Simulation summary

thermal ALD of iridium films on the Ir(111) substrate by sequential exposures to [Ir(acac)3] and B₂H₆, doses: 10 Pa for 2 s then 100 Pa for 10 s, with 5 s purges, acac: acetylacetonate; a mean-field microkinetic model on rev-vdW-DF2 (worse than guessing on published processes) (remark: this model missed its lab check; the model has no sink for the precursor's carbon, so any that stays limits growth; saturation is unsure, as dense layers rebuild the surface; no growth of Ir, with solid B favoured; that may be false, as this functional puts deposition too far uphill); net Ir growth per cycle (200 °C) 0.00 atoms/nm²; net Ir growth per cycle (300 °C) 0.00 atoms/nm²; net Ir growth per cycle (400 °C) 0.00 atoms/nm²